DFT results

* CdZn4O5 [I-4m2]: DFT-r2SCAN bulk modulus B_0 141 GPa
* In3ScO6 [R-3]: DFT-PBEsol bulk modulus B_0 161 GPa
* Al₂Na₆AsP₃ [Cm, #8]: DFT-PBEsol bulk modulus B_0 27 GPa
* V₂TaC₂ [R3̄m, #166]: DFT-HSE06 bulk modulus B_0 274 GPa
* MoPt [Pmma]: PET-OMAD-S (machine-learned potential) bulk modulus B_0 288 GPa
* YRhCuSi2 [I-4m2]: PET-OMAD-S (machine-learned potential) bulk modulus B_0 134 GPa
* BAl4As4Sb [Imm2]: DFT-r2SCAN bulk modulus B_0 77 GPa
* Al₂CuAg [R3m, #160]: EAM (force field) (remark: doubtful: it relaxed to a cell whose proportions differ from the given one's by over 8%) bulk modulus B_0 111 GPa